Simulation summary

Pd1 Ti1 Zr1 (space group P4/nmm), -0.8% biaxial strain in the (001) plane | r²SCAN | frequency of the lowest Γ-point optical mode (negative values denote imaginary frequencies) 81.97 cm-1
Al2 Ga1 N4 Sc1 (space group Cmmm) | PET-OMat-S (machine-learned potential) | frequency of the lowest Γ-point optical mode (negative values denote imaginary frequencies) 163.7 cm-1
Ga2 S3 Te1 Tl2 (space group P3m1), at 1 GPa | rVV10 | frequency of the lowest Γ-point optical mode (negative values denote imaginary frequencies) 18.57 cm-1
L12 CrPd₃ (space group Pm3̄m), +6.75% shear strain between [110] and [001] | PBEsol (remark: not the ground state) | frequency of the lowest Γ-point optical mode (negative values denote imaginary frequencies) 134.3 cm-1
TaNbAl (space group I4mm) | PET-OMat-S (machine-learned potential) | frequency of the lowest Γ-point optical mode (negative values denote imaginary frequencies) 175.7 cm-1
Ga1 La1 Se2 (space group P2₁), +3% biaxial strain in the (001) plane | MACE-MPA-0 (machine-learned potential) | frequency of the lowest Γ-point optical mode (negative values denote imaginary frequencies) 48.85 cm-1
Mn1 Nb4 (space group I4/m), +2% biaxial strain in the (001) plane | HSE06 | frequency of the lowest Γ-point optical mode (negative values denote imaginary frequencies) 149.4 cm-1
F3 H1 Li4 (space group Pm3̄m), +1.5% shear strain between [110] and [001] | r2SCAN+D4 | frequency of the lowest Γ-point optical mode (negative values denote imaginary frequencies) 246.7 cm-1 | ⟨ε∞⟩ 2.228 | n_avg (long-wavelength limit, mean over directions) 1.493